DFT results

BaCuP [P-6m2] by r2SCAN → closest Cu–P contact distance 2.41 angstrom, closest Ba–Cu contact distance 3.34 angstrom
LaAg2BiO2Se2 [P4mm] by r2SCAN → closest Bi–O contact distance 2.34 angstrom, closest La–O contact distance 2.40 angstrom, closest Ag–Se contact distance 2.74 angstrom